orthorhombic ordered AlP0.2As0.2Sb0.6 (Imm2) was studied in PET-MAD-S 1.6 (machine-learned potential) (remark: without LO-TO splitting), where its highest phonon wavenumber at q = 0 (without LO–TO splitting) equals 399 cm-1.
A (110)-oriented surface of orthorhombic MnCoO4 (Imma) (8.0 Å film) was studied in HISS (remark: doubtful: this k-mesh is coarse for a metal), where its ionization energy equals 7.9 eV.
Within MACE-MPA-0 (machine-learned potential), a Fe_Ru center in cubic TaRuCoZn (F-43m) (1 in 8) is found to have an energy of substitution of 0.8 eV.
Within GAM, a (101)-oriented surface of tetragonal Hf5RhSb2 (I4/mcm) (12.2 Å film) is found to have an E_vac − EF of 3.6 eV.
Within PBEsol, a Ni_Pd center in tetragonal PdGa5 (I4/mcm) (1 in 4) is found to have an energy of substitution of 0.4 eV.
A (11-20)-oriented surface of hexagonal YPdAs (P63mc) (6.4 Å film) was studied in HSE06, where its calculated energy gap equals 0.5 eV.
A (010)-oriented surface of orthorhombic La2WN4 (Fddd) (13.3 Å film) was studied in HSE06, where its mean nearest-neighbour distance equals 2.018 Å, its slab thickness between the outermost nuclei equals 12.54 Å and its minimum distance between any two atoms equals 1.850 Å.
Within PBEsol, La3Bi7 (Cmmm) is found to have a calculated energy gap of 0.0 eV.
Within HSE06, a (11-20)-oriented surface of hexagonal Mg4Pt2GaSi (P-6m2) (6.5 Å film) is found to have a calculated energy gap of 0.0 eV.
orthorhombic VCoAs (Pnma) was studied in LDA (remark: doubtful: it includes the strain energy of another functional's geometry), where its enthalpy of formation equals -0.5 eV atom⁻¹.
Within WC, a (100) film of HfPd2Au6 (about 12 Å thick (on the ordered crystal's own axes)) is found to have a N(E) within ~0.2 eV of EF of 0.446 states/eV per atom.
LaB2C (R-3m) was studied in PBEsol, where its N(E) within ~0.4 eV of EF equals 0.303 states/eV per atom.
A sheet of NiC4N2H8O4 (C2/m) (1 layer) was studied in r2SCAN, where its electron band mass equals 3.95 m₀.
The (10-10) surface of MgCd2Se3 (P-3m1) (3.4 Å film) was studied in PBEsol, where its surface energy equals 0.5 J m-2.
A (110)-oriented surface of tetragonal Mg3Sc4Rh (P4/mmm) (9.2 Å film) was studied in r2SCAN (remark: doubtful), where its net magnetic moment μ equals 0.2 Bohr magnetons per atom.
Pt2Au3Ag2 (C2/m) was studied in HSE03, where its N(E) within ~0.2 eV of EF equals 0.326 states/eV per atom.
Within HSE06, a slab cut parallel to the (100) plane of Au3Ag8 (about 9 Å thick ({510} on the underlying cubic axes), with Pd for the outermost Ag) is found to have a N(E) within ~0.2 eV of EF of 0.255 states/eV per atom.
Within SG4, the (100) surface of Y2Pd2Cu3 (C2/m) (4.4 Å film) is found to have a N(E) within ~0.2 eV of EF of 0.458 states/eV per atom.
trigonal IrNi3Cu2 (P-3m1) was studied in MVS (remark: doubtful), where its net magnetic moment μ equals 0.6 Bohr magnetons per atom.
Within PBEsol, rhombohedral AuBi2Sb (R-3m) (remark: without LO-TO splitting) is found to have a highest phonon wavenumber at q = 0 (without LO–TO splitting) of 114 cm-1.
triclinic ordered LaIn0.25Ga0.75O3 (P-1) was studied in PBEsol, where its average volume per atom equals 12 Å3/atom.
Within r2SCAN, a Hf_Sc center in hexagonal La3Sc2Ge3 (P63/mcm) (1 in 8) is found to have a N(E) within ~0.4 eV of EF of 1.004 states/eV per atom.
Within PBEsol, tetragonal Nb2WCrC2 (P4mm) (remark: without LO-TO splitting) is found to have a highest phonon wavenumber at q = 0 (without LO–TO splitting) of 689 cm-1.
A neutral Sb_P center in rhombohedral B4PAs2Sb (R3m) (32-atom cell, from the pure elements) was studied in HSE06 (remark: doubtful: it includes the strain energy of another functional's geometry), where its formation energy E_f equals 1.5 eV.
A La_Ba center (site 1 of 2) in hexagonal BaAlGe (P63/mmc) (1 in 16) was studied in r2SCAN, where its lattice constant a equals 4.346 Å, its lattice constant c equals 20.64 Å, its ⟨d⟩ from the doped site to its 12 NNs equals 3.485 Å and its per-atom volume change ΔV/V0 equals -1.107 %.
Within r2SCAN+SOC, a (110)-oriented surface of monoclinic BaZrWN4 (P21/m) (8.0 Å film) (remark: doubtful: the cells may differ in a second way, such as a distortion that only some of them made, so their differences needn't come from the stated change) is found to have a surface energy of 0.9 J m-2.
A (100)-oriented surface of tetragonal Hf3Si2 (P4/mbm) (17.4 Å film) was studied in r2SCAN+SOC, where its E_vac − EF equals 3.9 eV.
Within r2SCAN, a (11-20)-oriented surface of trigonal ordered Mg0.25Zn0.75S0.75Se0.25 (P3m1) (5.8 Å film) is found to have a surface energy of 0.5 J m-2.
monoclinic Ti2NbGe (P21/m) was studied in r2SCAN, where its ρ_calc equals 6.645 g cm⁻³, its mean nearest-neighbour distance equals 2.708 Å, its lattice constant a equals 5.541 Å, its b-axis lattice constant equals 4.612 Å, its lattice constant c equals 5.562 Å and its cell angle beta (conventional cell) equals 113.3 degrees.
A (010)-oriented surface of orthorhombic Ca3Mg2In3 (Immm) (4.9 Å film) was studied in LDA, where its E_vac − EF equals 2.0 eV.
Within r2SCAN-L, Na substituting for Pd (site 1 of 2) in D022 NbPd3 (I4/mmm) (1 in 27) is found to have a N(E) within ~0.4 eV of EF of 0.538 states/eV per atom.
Within r2SCAN+rVV10, a neutral V_Ni center (next to 5 Cu and 3 Ni) in orthorhombic Sc2Ni5Cu5 (Pmmm) (24-atom cell, from the pure elements) is found to have a formation energy E_f of 1.4 eV.